Calculated properties

Hf3GeO8 (I-42m) by AMSET (on r²SCAN's bands) => mobility of electrons in the photodiode 8.1 cm²/(V s), mobility of holes in the photodiode 3.4 cm²/(V s)
tellurium disulfide (TeS₂) (R3̄m) by AMSET (on HSE06's bands) => mobility of electrons in the photodiode 174.2 cm²/(V s), mobility of holes in the photodiode 24.8 cm²/(V s)
Ca3CdO4 (Imm2), wavelength: 248, thickness: 2000, diameter: 50, bias: 3, gap: HSE06, bands: semilocal, electron mobility: 50 by a device simulation on DFT inputs (remark: with an input set by hand) => mobility of electrons in the photodiode 50.0 cm²/(V s)
Al₂Se₂S (Imm2) by AMSET (on r²SCAN's bands) => mobility of electrons in the photodiode 86.3 cm²/(V s), mobility of holes in the photodiode 13.3 cm²/(V s)
Ba2PbO3 (P21/c), wavelength: 355, thickness: 2000, diameter: 50, bias: 3, gap: HSE06, bands: semilocal by AMSET (on r²SCAN's bands) => mobility of electrons in the photodiode 4.0 cm²/(V s), mobility of holes in the photodiode 8.5 cm²/(V s)
orthorhombic ZnGeN2 (Pna21) by AMSET (on r²SCAN's bands) => mobility of electrons in the photodiode 951.6 cm²/(V s), mobility of holes in the photodiode 50.6 cm²/(V s)
Ba₂ZnSe₃ (Pnma) by AMSET (on r²SCAN's bands) => mobility of electrons in the photodiode 23.7 cm²/(V s), mobility of holes in the photodiode 8.4 cm²/(V s)
orthorhombic dicalcium silicide, wavelength: 850, thickness: 1500, diameter: 30, bias: 3, gap: G0W0, bands: hse06 by AMSET (on HSE06's bands) => mobility of electrons in the photodiode 202.2 cm²/(V s), mobility of holes in the photodiode 76.8 cm²/(V s)
K2WSe4 (Pnma) by AMSET (on HSE06's bands) => mobility of electrons in the photodiode 8.4 cm²/(V s), mobility of holes in the photodiode 6.8 cm²/(V s)
mercury indium sulfide thiospinel by AMSET (on r²SCAN's bands) => mobility of electrons in the photodiode 392.9 cm²/(V s), mobility of holes in the photodiode 9.3 cm²/(V s)
In₂HfS₃ (P2₁/m) by AMSET (on r²SCAN's bands) => mobility of electrons in the photodiode 65.2 cm²/(V s), mobility of holes in the photodiode 57.9 cm²/(V s)
Ba₂Sr₅B₄S₁₃ (C2/c) by AMSET (on r²SCAN's bands) => mobility of electrons in the photodiode 1.5 cm²/(V s), mobility of holes in the photodiode 0.3 cm²/(V s)